{"formula": "Fe4CoAl5", "sg": "P4/m", "xc": "r²SCAN", "E_f [eV/atom]": -0.27}
{"formula": "PtGeO3", "sg": "C2/c", "xc": "r²SCAN", "volumetric mass density [g/cm3]": 9.92, "decomposition energy (negative if stable) [meV per atom]": 60, "energy of cohesion [eV/atom]": 4.85, "N(E_F) [per eV per atom]": 0.10}
{"formula": "triclinic Cs₄MnFe₃O₈", "sg": "P1", "xc": "HSE", "remark": "the magnetic order is undecided", "net magnetic moment μ [Bohr magnetons per atom]": 0.06}
{"formula": "tetragonal NiVTeS₃", "sg": "P4mm", "xc": "r²SCAN+rVV10", "maximum local magnetic moment [μ_B]": 1.72, "J_s [T]": 0.09, "abs(P(E_F)) [%]": 38, "E(lowest non-FM order) − E(FM) [meV per magnetic atom]": -132}
{"formula": "Cu3Cr2F17", "sg": "P2/c", "xc": "r²SCAN+U+rVV10", "E_f [eV/atom]": -2.09}
{"formula": "tetragonal Cu₃ZnBeO₅", "sg": "P4₂mc", "xc": "HSE", "calculated min. direct gap [eV]": 2.91, "volumetric mass density [g/cm3]": 5.64, "decomposition energy (negative if stable) [meV per atom]": 48}
{"formula": "Sb5O7F9", "sg": "P1", "xc": "HSE", "net magnetic moment μ [Bohr magnetons per atom]": 0.00}
{"formula": "cubic Mn₂CoAl", "sg": "F4̄3m", "xc": "r²SCAN", "calculated band-gap energy [eV]": 0.00}
{"formula": "hexagonal InZrSbO₆", "sg": "P6₃22", "xc": "r²SCAN+rVV10", "net magnetic moment μ [Bohr magnetons per atom]": 0.00}
{"formula": "orthorhombic Lu₂NiO₅", "sg": "Immm", "xc": "r²SCAN+U", "E_f [eV/atom]": -2.57}
{"formula": "tetragonal SrMn₂Co₂Ga₂Ge₂", "sg": "P4mm", "xc": "r²SCAN", "E_f [eV/atom]": -0.28}
{"formula": "monoclinic SnVO₂", "sg": "Pc", "xc": "r²SCAN+U+rVV10", "E_f [eV/atom]": -1.90}
{"formula": "trigonal Bi₂ZnTiO₆", "sg": "P3", "xc": "r²SCAN+D4", "net magnetic moment μ [Bohr magnetons per atom]": 0.00}
{"formula": "α-Na₂PtO₃(001) surface", "xc": "r²SCAN", "VBM depth below vacuum [eV]": 1.29}
{"formula": "monoclinic Li₂AgSiO₄", "sg": "C2/c", "xc": "r²SCAN", "calculated band-gap energy [eV]": 0.67}
{"formula": "tetragonal GeIr₂O₆", "sg": "P4̄2₁m", "xc": "r²SCAN", "E_f [eV/atom]": -1.22}